Computed values

r²SCAN gives YCr6S8 (space group R-3) a shear elastic modulus of 35.5 GPa, a Young modulus of 90.8 GPa, a Poisson's coefficient ν of 0.28, a density ρ of 4.07 g/cm³, a bulk modulus of 65.4 GPa and a Ranganathan–Ostoja-Starzewski anisotropy index of 1.4.